Calculated properties

formula & system & theory & remark & enthalpy relative to the separated reactants at 298 K [kJ mol⁻¹] \\
\hline
reactant-side complex (gas-phase oxidative addition, Ru(CO)$_3$ + HF → RuHF(CO)$_3$) & spin multiplicity 1 & PW6B95-D3(BJ)//ωB97X-D3(BJ) & not checked against measurements & -47.0 \\